Calculated properties

[r2SCAN] Ba2RhPt4Sb3 in P-4m2: barium 5p occupation number per atom = 6.0, occupied Ba 5p band centre relative to EF = -13.32 eV, rhodium 4d occupation number per atom = 8.4, occupied Rh 4d band centre relative to EF = -1.93 eV, platinum 5d occupation number per atom = 9.2, occupied Pt 5d band centre relative to EF = -3.37 eV
[r2SCAN shifted to the HSE06 gap] SnSiF6 in Fm-3m: long-wavelength limit of the optical refractive index n∞ = 1.48, ε_inf = 2.18, index of refraction at 589 nm = 1.49, Abbe value = 38, E_onset (direct absorption, α = 1/μm) = 6.40 eV, calculated excess of the optical onset over the energy gap = 0.28 eV
[r2SCAN+rVV10] RbCdRhBr6 in P312: energy separation between the two highest valence bands = 0.01 eV
[r2SCAN+rVV10] Cs2Rb3TlI6 in C2/m: energy above the hull (EAH) = 27 meV per atom, atomization energy per atom = 2.81 eV per atom, density ρ = 4.11 g/cc, ΔEf with SOC = -1.523 eV per atom
[r2SCAN] FeAu2 in I4/mmm: elastic modulus c11 = 200 GPa, elastic modulus c12 = 122 GPa, elastic modulus c13 = 130 GPa, elastic modulus c33 = 176 GPa, elastic modulus c44 = 37.8 GPa, elastic modulus c66 = 23.7 GPa
[r2SCAN] zinc molybdate in P2_1/c: electron density-of-states effective mass = 4.2 m₀, effective DOS Nc (T = 300 K) = 2.2e+20 cm⁻³, energy difference between the first and second conduction bands = 0.23 eV, hole effective mass = 2.6 m₀, hole DOS effective mass = 4.1 m₀, effective density of states at the valence band edge at 300 K = 2.1e+20 cm⁻³
[r2SCAN] Ba2CuAu4Ge3 in P-4m2: Fermi-level density of states g(EF) in the presence of SOC = 0.40 per eV per atom
[r2SCAN] Pd4GaAl3 in R-3m: gallium electric field gradient (Vzz) = 0.24 ×10²¹ V/m², asymmetry parameter of the electric field gradient at Ga = 0.00, abs(CQ) for Ga = 0.989 MHz, highest nuclear quadrupole resonance frequency of gallium = 0.495 MHz